ZrTaSi [I4/mmm] by PET-OMAD-S (machine-learned potential) → frequency of the lowest Γ-point optical mode (negative values denote imaginary frequencies) 135.6 cm^-1
HfTiCoSi₂ [I-4m2, no. 119] by r2SCAN (remark: doubtful) → frequency of the lowest Γ-point optical mode (negative values denote imaginary frequencies) -104.3 cm^-1
LiHfRhPb [F-43m, no. 216] by PBEsol → frequency of the lowest Γ-point optical mode (negative values denote imaginary frequencies) 130.2 cm^-1
BaPtBiO₆ [P312, no. 149] by SevenNet-0 (machine-learned potential) → frequency of the lowest Γ-point optical mode (negative values denote imaginary frequencies) 83.23 cm^-1
Cd₅OTe₄ [I-4m2, no. 119] by MACE-MPA-0 (machine-learned potential) → frequency of the lowest Γ-point optical mode (negative values denote imaginary frequencies) 25.30 cm^-1
CuGa₄AlTe₈ [P-42m, no. 111] by PET-OMat-S (machine-learned potential) → frequency of the lowest Γ-point optical mode (negative values denote imaginary frequencies) 42.30 cm^-1
NbCo₆Ag₅ [Cmmm, no. 65] by SevenNet-l3i5 (machine-learned potential) → frequency of the lowest Γ-point optical mode (negative values denote imaginary frequencies) 27.02 cm^-1
Mg3Y3PtAuAl [P-6] by MACE-MPA-0 (machine-learned potential) → frequency of the lowest Γ-point optical mode (negative values denote imaginary frequencies) 70.95 cm^-1
Zr₃Ga₅ [Pmmm, no. 47] by SevenNet-l3i5 (machine-learned potential) (remark: doubtful: it relaxed to a cell whose proportions differ from the given one's by over 8%) → frequency of the lowest Γ-point optical mode (negative values denote imaginary frequencies) 56.52 cm^-1
BiInF6 [R-3] by PBEsol (remark: doubtful: it relaxed to a cell whose proportions differ from the given one's by over 8%) → frequency of the lowest Γ-point optical mode (negative values denote imaginary frequencies) 79.39 cm^-1
LaPdGaSi [Cmcm] by MACE-MPA-0 (machine-learned potential) → frequency of the lowest Γ-point optical mode (negative values denote imaginary frequencies) 59.96 cm^-1
Pd7Pb [Fm-3m] by HSE06 → frequency of the lowest Γ-point optical mode (negative values denote imaginary frequencies) 74.72 cm^-1
TaZnAl₂ [I4/mmm, no. 139] by HSE12s → frequency of the lowest Γ-point optical mode (negative values denote imaginary frequencies) 101.5 cm^-1
Na₃ClBr₂ [P-3m1, no. 164] by HSEsol+SOC → frequency of the lowest Γ-point optical mode (negative values denote imaginary frequencies) 62.66 cm^-1
Ti2Fe3Al [P4/mmm] by PET-OMat-S (machine-learned potential) → frequency of the lowest Γ-point optical mode (negative values denote imaginary frequencies) 129.6 cm^-1
LiZrIrSn [F-43m, no. 216] by PBEsol → frequency of the lowest Γ-point optical mode (negative values denote imaginary frequencies) 155.7 cm^-1, direction-averaged optical dielectric constant 16.88, long-wavelength index of refraction (isotropic average) 4.108, optical birefringence (extraordinary minus ordinary) 0.000
RuPtAgAl [F-43m, no. 216] by HSE06 (remark: doubtful) → frequency of the lowest Γ-point optical mode (negative values denote imaginary frequencies) 121.4 cm^-1
NbW₆Al [R-3m, no. 166] by PBEsol → frequency of the lowest Γ-point optical mode (negative values denote imaginary frequencies) 106.9 cm^-1
H2TaNbO6 [R3] by MACE-MPA-0 (machine-learned potential) → frequency of the lowest Γ-point optical mode (negative values denote imaginary frequencies) -1339 cm^-1
GaIn₅N₃Sb₃ [Pmm2, no. 25] by SevenNet-l3i5 (machine-learned potential) (remark: doubtful: it relaxed to a cell whose proportions differ from the given one's by over 8%) → frequency of the lowest Γ-point optical mode (negative values denote imaginary frequencies) 17.50 cm^-1
Ta₂CrWN₂ [P2₁/m, no. 11] by SevenNet-0 (machine-learned potential) → frequency of the lowest Γ-point optical mode (negative values denote imaginary frequencies) 64.59 cm^-1
WMoCo₈Al₂ [P3m1, no. 156] by r2SCAN (remark: doubtful) → frequency of the lowest Γ-point optical mode (negative values denote imaginary frequencies) 78.36 cm^-1
TiNiSi2 [Pmmm], on the lattice of TiPtSi2 by PBEsol → frequency of the lowest Γ-point optical mode (negative values denote imaginary frequencies) -88.82 cm^-1
α-krypton difluoride by rVV10 → frequency of the lowest Γ-point optical mode (negative values denote imaginary frequencies) 136.3 cm^-1
Pb2SnTiO6 [P4/mmm] by MACE-MPA-0 (machine-learned potential) → frequency of the lowest Γ-point optical mode (negative values denote imaginary frequencies) -166.2 cm^-1
BaRhRuSn₂ [P4/nmm, no. 129] by SevenNet-l3i5 (machine-learned potential) → frequency of the lowest Γ-point optical mode (negative values denote imaginary frequencies) 27.60 cm^-1
ScMnRuGe2 [I-4m2] by MACE-MPA-0 (machine-learned potential) → frequency of the lowest Γ-point optical mode (negative values denote imaginary frequencies) 96.82 cm^-1
CoPt₂Pd₂ [I4/mmm, no. 139] by EAM (force field) → frequency of the lowest Γ-point optical mode (negative values denote imaginary frequencies) 69.53 cm^-1
CoRuAs [F-43m, no. 216] by PET-OMat-S (machine-learned potential) → frequency of the lowest Γ-point optical mode (negative values denote imaginary frequencies) 181.3 cm^-1
C₁₈H₁₀Se₂ [P2₁/c, no. 14] by r²SCAN+D3(BJ) → frequency of the lowest Γ-point optical mode (negative values denote imaginary frequencies) 43.54 cm^-1
neptunium triiodide [P6₃/m, no. 176] by r2SCAN (remark: not the ground state; doubtful) → frequency of the lowest Γ-point optical mode (negative values denote imaginary frequencies) 44.67 cm^-1
Hf₄MoGe₃ [I4/mcm, no. 140] by PET-MAD-S 1.6 (machine-learned potential) → frequency of the lowest Γ-point optical mode (negative values denote imaginary frequencies) 66.12 cm^-1